Computed values

With r²SCAN, we obtain for nitrogen substituting for oxygen complexed with silicon substituting for zinc in wurtzite ZnO (P6<sub>3</sub>mc) (charge +1, Cs symmetry, local vibrational mode: the 5th highest of 10) (remark: may lie within the host's longitudinal optical band) a mode kinetic energy fraction on the defect N of 0.61, a fraction of the mode's kinetic energy on an O atom 1.69 Å from the defect's Si (largest fraction among 3 such atoms) of 0.07, a proportion of the vibrational mode's kinetic energy carried by an O neighbour 1.69 Å away from the Si of the defect (2nd greatest share of 3 such neighbours) of 0.04, a fractional contribution to the mode's kinetic energy from the 3rd largest contributor of 3 oxygen atoms 1.69 Å from the defect's silicon of 0.03, a mode kinetic energy fraction on the defect Si of 0.03 and a tilt of the defect N atom's oscillation direction away from the c-axis of 53 deg. With r²SCAN, we obtain for N on O's site next to Si on Hf's site in HfZrO4 (Pc) (polar orthorhombic phase, Hf and Zr in alternate (001) planes, charge -1, at a 4-fold site of O, C1 symmetry, local vibrational mode: the 3rd highest of 3) a fraction of the mode's kinetic energy on one O atom 1.65 Å from the defect Si atom of 0.35, a fraction of the mode's kinetic energy on one O atom 1.64 Å from the defect Si atom of 0.35, a mode kinetic energy fraction on the defect N of 0.14, a mode kinetic energy fraction on the defect Si of 0.08 and a fraction of the mode's kinetic energy on one O atom 1.74 Å from the defect Si atom of 0.05. With r²SCAN, we obtain for substitutional boron complexed with substitutional bismuth in diamond-cubic Ge (Fd-3m) (at the measured lattice, charge 0, C3v symmetry, local vibrational mode: the 2nd highest of 2) a mode kinetic energy fraction on the defect B of 0.95 and a vibration angle of the defect's B atom from a ⟨111⟩ direction of 0 deg. Calculations on nitrogen substituting for phosphorus complexed with oxygen substituting for phosphorus in cubic GaP (charge 0, Cs symmetry, local vibrational mode: the 4th highest of 5) with r²SCAN yield a mode kinetic energy fraction on the defect O of 0.87, a fraction of the mode's kinetic energy on a Ga atom 1.99 Å from the defect's O atom of 0.03 and a vibration angle of the defect's O atom from a ⟨111⟩ direction of 18 deg. With r²SCAN, we obtain for aluminum substituting for indium complexed with tungsten substituting for indium in cubic In<sub>2</sub>O<sub>3</sub> (charge +3, C1 symmetry, local vibrational mode: the only one found about its light atoms, mainly a stretch of O-Al) a fraction of the mode's kinetic energy on one O atom 1.82 Å from the defect Al atom of 0.47, a mode kinetic energy fraction on the defect Al of 0.11 and a kinetic energy distribution (KED) fraction for one oxygen atom in the vicinity of the defect of 0.08. Calculations on arsenic substituting for nitrogen complexed with boron substituting for gallium in hexagonal GaN (charge 0, Cs symmetry, local vibrational mode: the 3rd highest of 5, in a phonon gap) with r²SCAN yield a fractional contribution to the mode's kinetic energy from the larger contributor of 2 nitrogen atoms 1.63 Å from the defect's boron of 0.28, a fractional contribution to the mode's kinetic energy from the smaller contributor of 2 nitrogen atoms 1.63 Å from the defect's boron of 0.25, a mode kinetic energy fraction on the defect B of 0.25, a fraction of the mode's kinetic energy on one N atom 1.65 Å from the defect B atom of 0.05 and a tilt of the defect B atom's oscillation direction away from the c-axis of 89 deg. Calculations on O on As's site next to a vacancy of Al in zinc-blende AlAs (F-43m) (charge 0, C3v symmetry, local vibrational mode: the 5th highest of 5, 2-fold degenerate, in a phonon gap) with r²SCAN (remark: the ground state's spin is unsure) yield a squared amplitude of the normalized mass-weighted eigenvector on a nearby As atom (3rd largest value among 3 such atoms) of 0.05. With r²SCAN, we obtain for boron substituting for aluminum complexed with magnesium substituting for aluminum in w-AlN (charge +1, Cs symmetry, local vibrational mode: the highest of 2, mainly a stretch of N-B) a mode kinetic energy fraction on the defect B of 0.62, a fraction of the mode's kinetic energy on one N atom 1.48 Å from the defect B atom of 0.30 and a tilt of the defect B atom's oscillation direction away from the c-axis of 14 deg. Calculations on a germanium vacancy defect complexed with a hydrogen interstitial defect in α-quartz GeO<sub>2</sub> (charge -1, C1 symmetry, local vibrational mode: the 2nd highest of 5, a bend or wag of H across its bond to O) with r²SCAN yield a mode kinetic energy fraction on the defect H of 0.91, a fraction of the mode's kinetic energy on one O atom 1.02 Å from the defect H atom of 0.07 and a tilt of the defect H atom's oscillation direction away from the c-axis of 33 deg. With r²SCAN, we obtain for indium substituting for tin complexed with nitrogen substituting for oxygen in tetragonal rutile SnO<sub>2</sub> (charge +3, C1 symmetry, local vibrational mode: the 2nd highest of 2 found about its light atoms, an asymmetric O-N-O stretch) a mode kinetic energy fraction on the defect N of 0.55, a fraction of the mode's kinetic energy on one O atom 1.38 Å from the defect N atom of 0.21, a fraction of the mode's kinetic energy on one O atom 1.35 Å from the defect N atom of 0.10 and a tilt of the defect N atom's oscillation direction away from the c-axis of 41 deg. With r²SCAN, we obtain for a hydrogen interstitial defect complexed with an oxygen self-interstitial in A-type La<sub>2</sub>O<sub>3</sub> (charge -1, at a 6-fold site of O, C2h symmetry, local vibrational mode: the 3rd highest of 5) (remark: the structure may be metastable in r2SCAN) a mode kinetic energy fraction on the defect H of 0.93 and a tilt of the defect H atom's oscillation direction away from the c-axis of 60 deg. Calculations on F on O's site next to interstitial H in wurtzite BeO (P63mc) (charge -2, Cs symmetry, local vibrational mode: the highest of 3) with r²SCAN yield a mode kinetic energy fraction on the defect H of 0.97 and a tilt of the defect H atom's oscillation direction away from the c-axis of 90 deg. Calculations on a vacancy of In next to interstitial H in CuAu-I ordered InGaAs2 (P-4m2) (In and Ga in alternate (001) planes (the real alloy is mostly random), charge -2, Cs symmetry, local vibrational mode: the 3rd highest of 3, a bend or wag of H across its bond to As) with r²SCAN yield a mode kinetic energy fraction on the defect H of 0.96, a fraction of the mode's kinetic energy on one As atom 1.51 Å from the defect H atom of 0.02 and a tilt of the defect H atom's oscillation direction away from the c-axis of 33 deg. Calculations on Mg on In's site next to Si on In's site in zinc-blende InP (F-43m) (charge 0, Cs symmetry, local vibrational mode: the 2nd highest of 12 found about its light atoms) with r²SCAN (remark: further local modes may be missing) yield a mode kinetic energy fraction on the defect Si of 0.58, a fraction of the mode's kinetic energy on a P atom 2.31 Å from the defect's Si atom of 0.20, a kinetic energy fraction of the mode localized on the larger contributor of the 2 P neighbors at 2.32 Å from the defect Si of 0.09, a lesser of the fractional contributions to the mode kinetic energy from the 2 P neighbours 2.32 Å away from the Si of the defect of 0.08 and a vibration angle of the defect's Si atom from a ⟨100⟩ direction of 23 deg. Calculations on N on O's site next to interstitial H in HfO2 (Pca21) (charge +2, at a 3-fold site of O, C1 symmetry, local vibrational mode: the 2nd highest of 4, a bend or wag of H across its bond to N) with r²SCAN yield a mode kinetic energy fraction on the defect H of 0.91, a mode kinetic energy fraction on the defect N of 0.04 and a fraction of the mode's kinetic energy on one O atom 1.50 Å from the defect N atom of 0.04. Calculations on gallium substituting for silicon complexed with magnesium substituting for silicon in 4H-SiC (P6<sub>3</sub>mc) (4H polytype, charge -1, Cs symmetry, local vibrational mode: the 3rd highest of 3, mostly of atoms other than the defect's Mg, in a phonon gap) with r²SCAN (remark: the ground state's spin is unsure) yield a fraction of the mode's kinetic energy on a C atom 2.13 Å from the defect's Mg atom of 0.61, a modal KE fraction (nearby Si, maximum of 3 values) of 0.09, a fraction of the mode's kinetic energy on a nearby Si atom (2nd largest contribution among 3 such atoms) of 0.06, a squared amplitude of the normalized mass-weighted eigenvector on a nearby Si atom (3rd largest value among 3 such atoms) of 0.06, a mode kinetic energy fraction on the defect Mg of 0.04 and a kinetic energy distribution (KED) fraction for one carbon atom in the vicinity of the defect of 0.02. Calculations on carbon substituting for arsenic complexed with an arsenic vacancy defect in zinc-blende GaAs (F-43m) (charge 0, C1 symmetry, local vibrational mode: the highest of 3, mainly a stretch of Ga-C) with r²SCAN yield a mode kinetic energy fraction on the defect C of 0.93, a fraction of the mode's kinetic energy on a Ga atom 1.99 Å from the defect's C atom of 0.06 and a vibration angle of the defect's C atom from a ⟨100⟩ direction of 26 deg. With r²SCAN, we obtain for chlorine substituting for tellurium complexed with phosphorus substituting for tellurium in cubic CdTe (charge 0, Cs symmetry, local vibrational mode: the 3rd highest of 4, mainly a stretch of Cd-P) a mode kinetic energy fraction on the defect P of 0.86, a fraction of the mode's kinetic energy on a Cd atom 2.53 Å from the defect's P atom of 0.10, a fraction of the mode's kinetic energy on a Cd atom 2.47 Å from the defect's P atom of 0.03 and a vibration angle of the defect's P atom from a ⟨111⟩ direction of 15 deg. With r²SCAN, we obtain for a vacancy of Sn next to interstitial H in alpha-SnO (P4/nmm) (charge -1, C1 but nearly Cs symmetry, local vibrational mode: the 3rd highest of 3, a bend or wag of H across its bond to O) a mode kinetic energy fraction on the defect H of 0.89, a fraction of the mode's kinetic energy on one O atom 0.97 Å from the defect H atom of 0.07 and a tilt of the defect H atom's oscillation direction away from the c-axis of 89 deg. With r²SCAN, we obtain for nitrogen substituting for sulfur complexed with tungsten substituting for molybdenum in 2H-MoS<sub>2</sub> (P6<sub>3</sub>/mmc) (2H polytype, at the measured lattice, charge 0, Cs symmetry, local vibrational mode: the 2nd highest of 3) a mode kinetic energy fraction on the defect N of 0.91, a kinetic energy fraction of the mode localized on the larger contributor of the 2 Mo neighbors at 2.02 Å from the defect N of 0.03, a lesser of the fractional contributions to the mode kinetic energy from the 2 Mo neighbours 2.02 Å away from the N of the defect of 0.02 and a tilt of the defect N atom's oscillation direction away from the c-axis of 61 deg. Calculations on an oxygen vacancy defect complexed with a hydrogen interstitial defect in tetragonal SrTiO<sub>3</sub> (I4/mcm) (charge +1, Cs but nearly C2v symmetry, local vibrational mode: the highest of 3) with r²SCAN (remark: the perfect host has unstable modes in r2SCAN; the H fills the vacancy) yield a mode kinetic energy fraction on the defect H of 0.94 and a tilt of the defect H atom's oscillation direction away from the c-axis of 90 deg. Calculations on chlorine substituting for sulfur complexed with a hydrogen interstitial defect in 2H-WS<sub>2</sub> (P6<sub>3</sub>/mmc) (2H polytype, at the measured lattice, charge 0, Cs symmetry, local vibrational mode: the 2nd highest of 6, a bend or wag of H across its bonds to W and Cl) with r²SCAN yield a mode kinetic energy fraction on the defect H of 0.96 and a tilt of the defect H atom's oscillation direction away from the c-axis of 48 deg. Calculations on a hydrogen interstitial defect in theta-Al<sub>2</sub>O<sub>3</sub> (charge -1, Cs symmetry, local vibrational mode: the highest of 3, an asymmetric Al-H-Al stretch) with r²SCAN yield a mode kinetic energy fraction on the defect H of 0.98. With r²SCAN, we obtain for carbon substituting for oxygen complexed with lanthanum substituting for zirconium in monoclinic ZrO<sub>2</sub> (P2<sub>1</sub>/c) (charge +3, at a 3-fold site of O, C1 symmetry, local vibrational mode: the highest of 3) (remark: the structure may be metastable in r2SCAN) a mode kinetic energy fraction on the defect C of 0.59, a fractional contribution to the mode's kinetic energy from the larger contributor of 2 oxygen atoms 1.31 Å from the defect's carbon of 0.21 and a fractional contribution to the mode's kinetic energy from the smaller contributor of 2 oxygen atoms 1.31 Å from the defect's carbon of 0.20.